Simulation summary

## TaWSe4 [C2/m], -1.5% biaxial strain in the (100) plane
PBE+D3(BJ) results
energy relative to the unstrained cell: 6.639 meV/atom
mean in-plane stress, positive in tension: -3.405 GPa

## hexagonal Fe5La [No. 191]
vdW-DF-C09 results
density of states within about 0.2 eV of the Fermi level: 1.148 states/eV per atom
spin polarisation near the Fermi level: -13.94 %
largest spin moment on one atom: 2.015 μB